First-principles data

PBEsol ΔSCF on r2SCAN+rVV10 geometries run on hydroxylated monoclinic ZrO₂(-111) surface (4.5 bridging OH/nm²), N atom (bonded to 3 H, and to Zr of the surface; donating an H bond to O) of intact adsorbed NH3, surface coverage 0.75 nm⁻² (remark: not checked against measurements; a bond of the surface opens) finished: N 1s core-level shift with respect to N bound to 3 H atoms in gaseous NH₃ = -1.22 eV
r2SCAN ΔSCF run on wurtzite AlN, Zr replacing Al paired with Sc replacing Al, charge +1, atom: N with 2 Al at 1.88 to 1.89 Å, 1 Zr at 2.03 Å and 1 Sc at 2.10 Å, 2.0 Å from the defect (remark: such values missed their lab check) finished: N 1s core-electron binding energy shift (ΔCEBE) relative to the pristine lattice = 0.38 eV, initial-state component of the nitrogen 1s XPS chemical shift, referenced to the defect-free host = 0.75 eV, screening contribution to the N 1s binding-energy shift with respect to the pristine crystal = -0.37 eV
PBEsol ΔSCF on r2SCAN+rVV10 geometries run on α-cristobalite SiO₂(101) surface with 4.9 single silanol groups per nm², N atom (in C10H26MoN3O; bonded to H, C and Mo) of the adsorbed product of the step O-Mo(NtBu)2(NMe2)* + H2O → O-Mo(NtBu)(NHtBu)(NMe2)(OH)* (earlier: Mo(NtBu)2(NMe2)2 binds at O-H and loses NMe2 as HNMe2), surface coverage 0.61 nm⁻² (remark: not checked against measurements; the product may have lower forms) finished: core-level N 1s binding-energy shift (relative to N bonded to C and Mo in gaseous Mo(NtBu)2(NMe2)2) = 1.55 eV